Task: estimate the r²SCAN result for the (11-20) surface of CaCdPH (P63mc) (8.4 Å film).
Answer: E_surf 0.75 J/m²

Task: estimate the r²SCAN result for the (1 0 1) face of AlTa2 (I4/mcm) (9.9 Å film).
Answer: E_surf 2.54 J/m²

Task: estimate the GGA-PBEsol result for the (1 1 1) face of vacancy-ordered double perovskite Cs2TeBr6 (12.6 Å film).
Answer: E_surf 0.06 J/m²

Task: estimate the GGA-PBEsol result for the (10-10) face of Al3IrTa2 (P6_3/mmc) (13.3 Å film).
Answer: E_surf 2.08 J/m²

Task: estimate the GGA-PBEsol result for the (1 1 0) face of RhLaGe (C2/m) (8.2 Å film).
Answer: E_surf 1.49 J/m²

Task: estimate the DFT-LDA result for the (10-10) face of Al3NiTi2 (P6_3/mmc) (13.2 Å film) (remark: doubtful: it includes the strain energy of another functional's geometry).
Answer: E_surf 1.99 J/m²

Q: What does GGA-PBEsol give for the (0 1 0) face of VTi2HfO8 (Immm) (9.8 Å film)?
A: The E_surf is 0.58 J/m².

Task: estimate the GGA-PBEsol result for the (1 1 0) face of IrRaNaH6 (F-43m) (8.4 Å film) (remark: doubtful: the cells may differ in a second way, such as a distortion that only some of them made, so their differences needn't come from the stated change).
Answer: E_surf 0.40 J/m²

Q: What does GGA-PBEsol give for the (11-20) face of CuAuPt2 (R-3m) (12.4 Å film)?
A: The E_surf is 2.03 J/m².

Q: What does r²SCAN give for the (1 1 0) face of GaAu2Zr (Fm-3m) (11.6 Å film)?
A: The E_surf is 1.12 J/m².

Task: estimate the vdW-DF result for the (100) surface of AgAl (P4/mmm) (12.8 Å film) (remark: doubtful: it includes the strain energy of another functional's geometry).
Answer: E_surf 0.79 J/m²

Task: estimate the PET-OMAD-S (machine-learned potential) result for the (10-10) surface of CaAuAl (P-62m) (12.3 Å film).
Answer: E_surf 0.87 J/m²

Task: estimate the MACE-MPA-0 (machine-learned potential) result for the (0 1 0) face of Pt2MgSi2 (C2/m) (6.8 Å film).
Answer: E_surf 1.60 J/m²

Task: estimate the GGA-PBEsol result for the (010) surface of PtSn2 (P21/c) (9.9 Å film).
Answer: E_surf 0.95 J/m²

Task: estimate the MACE-MPA-0 (machine-learned potential) result for the (1 0 0) face of Hf3Ca2O8 (C2/m) (15.7 Å film).
Answer: E_surf 0.75 J/m²

Q: What does HSE give for the (1 1 0) face of CdMg2N2 (I4/mmm) (6.6 Å film) (remark: doubtful: it includes the strain energy of another functional's geometry)?
A: The E_surf is 0.52 J/m².

Task: estimate the HSE result for the (10-10) face of AuNiPd2 (R-3m) (7.9 Å film) (remark: doubtful: it includes the strain energy of another functional's geometry).
Answer: E_surf 1.49 J/m²

Task: estimate the GGA-PBEsol result for the (1 1 0) face of ZnNi2Mo (P4/mmm) (11.1 Å film).
Answer: E_surf 2.48 J/m²

Task: estimate the GGA-PBEsol result for the (1 0 0) face of Cu5Rh (Cmmm) (7.3 Å film).
Answer: E_surf 2.00 J/m²

Task: estimate the r²SCAN result for the (0001) face of Cu2Pt3 (R-3m) (10.8 Å film).
Answer: E_surf 1.05 J/m²

Task: estimate the r2SCAN+SOC result for the (1 1 0) face of NbTa3C (C2/m) (6.3 Å film) (remark: doubtful: it includes the strain energy of another functional's geometry).
Answer: E_surf 3.29 J/m²

Q: What does DFT-LDA give for the (101) surface of Zr3Ir (I-42m) (12.5 Å film) (remark: doubtful: it includes the strain energy of another functional's geometry)?
A: The E_surf is 2.17 J/m².

Q: What does r²SCAN give for the (1 1 0) face of NbZr2HfN4 (P4/mmm) (9.0 Å film)?
A: The E_surf is 1.46 J/m².

Q: What does HSE give for the (1 0 0) face of GaIn2Mg5 (I4/mmm) (6.7 Å film) (remark: doubtful: it includes the strain energy of another functional's geometry)?
A: The E_surf is 0.66 J/m².